* LuTi2Ga4 intermetallic (#139): r2SCAN meta-GGA elastic constant C11 196 GPa, elastic constant C12 87.9 GPa, elastic constant C13 53.8 GPa, elastic constant C33 176 GPa, elastic constant C44 54.9 GPa, elastic constant C66 104 GPa
* erbium molybdenum oxide Er5Mo2O12 (#5): r2SCAN+U elastic constant C44 58.3 GPa, elastic constant C55 86.8 GPa, elastic constant C66 59.0 GPa, elastic constant C15 -4.9 GPa, elastic constant C25 -4.5 GPa, elastic constant C35 -2.2 GPa
* RhInSn3 (C2/m): r2SCAN meta-GGA elastic constant C11 118 GPa, elastic constant C12 50.3 GPa, elastic constant C13 65.5 GPa, elastic constant C22 140 GPa, elastic constant C23 41.5 GPa, elastic constant C33 130 GPa
* Bi2 Ge1 Pt3 (#63): r2SCAN meta-GGA elastic constant C44 35.1 GPa, elastic constant C55 26.7 GPa, elastic constant C66 25.1 GPa
* Fe2Co5 intermetallic (#12): r2SCAN meta-GGA elastic constant C44 152 GPa, elastic constant C55 124 GPa, elastic constant C66 157 GPa, elastic constant C15 39.7 GPa, elastic constant C25 -2.5 GPa, elastic constant C35 -40.8 GPa
* Ta14WRu intermetallic (#65): r2SCAN meta-GGA elastic constant C11 321 GPa, elastic constant C12 165 GPa, elastic constant C13 162 GPa, elastic constant C22 311 GPa, elastic constant C23 168 GPa, elastic constant C33 322 GPa
* Y2MgZn4Ga3 intermetallic (#115): r2SCAN meta-GGA elastic constant C11 145 GPa, elastic constant C12 36.8 GPa, elastic constant C13 55.9 GPa, elastic constant C33 132 GPa, elastic constant C44 52.8 GPa, elastic constant C66 53.7 GPa
* Ni1 Se1 Te1 (#8): r2SCAN+rVV10 (remark: elastically unstable) elastic constant C46 5.9 GPa
* Rh2Sn (Pnma): r2SCAN meta-GGA elastic constant C11 287 GPa, elastic constant C12 151 GPa, elastic constant C13 129 GPa, elastic constant C22 270 GPa, elastic constant C23 175 GPa, elastic constant C33 318 GPa
* Ba3Al2Si2 (Immm): r2SCAN meta-GGA elastic constant C44 22.5 GPa, elastic constant C55 12.4 GPa, elastic constant C66 32.8 GPa
* La2RhPd intermetallic (#38): r2SCAN meta-GGA elastic constant C11 93.2 GPa, elastic constant C12 70.3 GPa, elastic constant C13 76.2 GPa, elastic constant C22 103 GPa, elastic constant C23 53.0 GPa, elastic constant C33 93.4 GPa
* strontium gallium aluminum germanide Sr3GaAlGe2 (#44): r2SCAN meta-GGA elastic constant C44 28.1 GPa, elastic constant C55 30.9 GPa, elastic constant C66 36.9 GPa
* Ba3Zn2Al4 (C2/m): r2SCAN meta-GGA elastic constant C46 -4.0 GPa
* cobalt platinum germanide CoPtGe2 (#11): r2SCAN meta-GGA elastic constant C11 322 GPa, elastic constant C12 135 GPa, elastic constant C13 124 GPa, elastic constant C22 237 GPa, elastic constant C23 117 GPa, elastic constant C33 236 GPa
* tin iridium sulfide SnIr2S5 (#10): r2SCAN+rVV10 elastic constant C11 213 GPa, elastic constant C12 59.2 GPa, elastic constant C13 14.6 GPa, elastic constant C22 230 GPa, elastic constant C23 21.3 GPa, elastic constant C33 43.9 GPa
* Zn2NiSbO6 (P21/m): r2SCAN+U elastic constant C44 75.5 GPa, elastic constant C55 74.6 GPa, elastic constant C66 67.3 GPa, elastic constant C15 27.5 GPa, elastic constant C25 -7.5 GPa, elastic constant C35 6.7 GPa
* C12H14Cl2N2O8 (#2): r2SCAN+rVV10 elastic constant C11 26.0 GPa, elastic constant C12 13.7 GPa, elastic constant C13 11.7 GPa, elastic constant C22 23.7 GPa, elastic constant C23 7.4 GPa, elastic constant C33 40.8 GPa
* Nb2Rh2InBi intermetallic (#122): r2SCAN meta-GGA elastic constant C11 238 GPa, elastic constant C12 118 GPa, elastic constant C13 117 GPa, elastic constant C33 233 GPa, elastic constant C44 58.1 GPa, elastic constant C66 59.1 GPa
* Ag1 O1 Te1 Y1 (#129): r2SCAN meta-GGA elastic constant C11 150 GPa, elastic constant C12 53.3 GPa, elastic constant C13 46.8 GPa, elastic constant C33 109 GPa, elastic constant C44 28.1 GPa, elastic constant C66 50.2 GPa
* TiTaMoAl (P4mm): r2SCAN meta-GGA elastic constant C11 273 GPa, elastic constant C12 127 GPa, elastic constant C13 117 GPa, elastic constant C33 246 GPa, elastic constant C44 85.1 GPa, elastic constant C66 87.7 GPa
* strontium calcium gold arsenide SrCaAuAs (#216): r2SCAN+rVV10 elastic constant C11 118 GPa, elastic constant C12 21.0 GPa, elastic constant C44 20.5 GPa
* MgRuZn4 intermetallic (#71): r2SCAN meta-GGA elastic constant C44 61.2 GPa, elastic constant C55 80.1 GPa, elastic constant C66 59.3 GPa
* Ca2AgAu2 intermetallic (#71): r2SCAN meta-GGA elastic constant C11 89.3 GPa, elastic constant C12 65.1 GPa, elastic constant C13 43.0 GPa, elastic constant C22 93.0 GPa, elastic constant C23 41.5 GPa, elastic constant C33 81.6 GPa
* Mg3AgAu2 intermetallic (#164): r2SCAN meta-GGA elastic constant C11 145 GPa, elastic constant C12 61.3 GPa, elastic constant C13 46.1 GPa, elastic constant C33 162 GPa, elastic constant C44 26.9 GPa, elastic constant C14 -19.2 GPa
* CsSbS6 (P21/c): r2SCAN+rVV10 elastic constant C44 10.3 GPa, elastic constant C55 8.4 GPa, elastic constant C66 6.1 GPa, elastic constant C15 -2.7 GPa, elastic constant C25 -1.9 GPa, elastic constant C35 -1.9 GPa
* Zr2Si2SeS (P4mm): r2SCAN meta-GGA elastic constant C11 253 GPa, elastic constant C12 65.5 GPa, elastic constant C13 80.9 GPa, elastic constant C33 110 GPa, elastic constant C44 85.7 GPa, elastic constant C66 121 GPa
* calcium iridium oxide CaIr2O6 (#62): r2SCAN meta-GGA elastic constant C44 69.6 GPa, elastic constant C55 110 GPa, elastic constant C66 56.0 GPa
* potassium silver fluoride KAgF5 (#12): r2SCAN meta-GGA elastic constant C46 -2.1 GPa
* Cs2 P1 Se5 (#2): r2SCAN+rVV10 elastic constant C45 -0.2 GPa, elastic constant C46 -1.1 GPa, elastic constant C56 -1.1 GPa
* IrTa(PO4)3 (P1): r2SCAN meta-GGA elastic constant C45 -2.0 GPa, elastic constant C46 1.8 GPa, elastic constant C56 -9.9 GPa
* double perovskite Sr2NiTeO6 (#12): r2SCAN+U elastic constant C11 256 GPa, elastic constant C12 83.5 GPa, elastic constant C13 95.2 GPa, elastic constant C22 252 GPa, elastic constant C23 85.1 GPa, elastic constant C33 253 GPa
* zinc manganese chromium sulfide ZnMnCrS4 (#74): r2SCAN meta-GGA elastic constant C44 49.5 GPa, elastic constant C55 48.4 GPa, elastic constant C66 15.5 GPa